Simulation summary

Sc4PAsBi2 (space group P2/m, monoclinic)
functional: r2SCAN+SOC
DOS near E_F (about ±0.4 eV): 0.291 states/eV per atom

YZrSb (yttrium zirconium antimonide) (space group P4/nmm, tetragonal)
functional: PBEsol
DOS near E_F (about ±0.4 eV): 0.837 states/eV per atom
highest zone-center phonon frequency of the computed cell: 238.1 cm-1

intermetallic Mg4Au4Cd3Ga (space group P-43m, cubic)
functional: PBEsol
remark: doubtful
DOS near E_F (about ±0.4 eV): 0.433 states/eV per atom

ZnZrBi (space group P4/nmm)
functional: r²SCAN
DOS near E_F (about ±0.4 eV): 0.448 states/eV per atom
highest zone-center phonon frequency of the computed cell: 235.2 cm-1

intermetallic Rh3Pt6Zn2Cd (space group C2/m, monoclinic)
functional: HSEsol
DOS near E_F (about ±0.4 eV): 0.539 states/eV per atom
energy of mixing ΔE_mix (reference states: RhPt2Zn and RhPt2Cd, both in space group Cmmm): 5.622 meV/atom

WTiMo2Te8 (tungsten titanium molybdenum telluride) (space group Pmm2, orthorhombic), under 1.5 GPa
functional: HSE06
DOS near E_F (about ±0.4 eV): 0.270 states/eV per atom

Ga7AlN5As3 (space group P3m1, trigonal), (0001) biaxial strain, ε = -4.5%
functional: r²SCAN
DOS near E_F (about ±0.4 eV): 0.086 states/eV per atom
strain-induced change in total energy: 54.60 meV/atom
⟨σ_∥⟩ (tension positive): -13.74 GPa

intermetallic V6Mo3ZnW2 (space group Immm, orthorhombic)
functional: HSE03
DOS near E_F (about ±0.4 eV): 0.660 states/eV per atom

intermetallic LaCu2ZnHg (space group F222, orthorhombic)
functional: optB88-vdW
DOS near E_F (about ±0.4 eV): 0.574 states/eV per atom

C40 VSi2 (space group P6222)
functional: LDA
DOS near E_F (about ±0.4 eV): 0.471 states/eV per atom

cobalt digermanide (space group Cmce, orthorhombic), (001) biaxial strain, ε = +1.5%
functional: HSE06
DOS near E_F (about ±0.4 eV): 0.271 states/eV per atom
strain-induced change in total energy: 5.525 meV/atom
⟨σ_∥⟩ (tension positive): 4.064 GPa

Cu3AgBr4Cl4 (space group C2/m, monoclinic)
functional: rVV10
DOS near E_F (about ±0.4 eV): 0.486 states/eV per atom
spin polarization near the Fermi level: -26.70 %
highest zone-center phonon frequency of the computed cell: 274.3 cm-1
largest on-site spin moment: 0.473 μB
energy of mixing ΔE_mix (reference states: AgBrCl and CuBrCl, both in space group P2/m): 0.576 meV/atom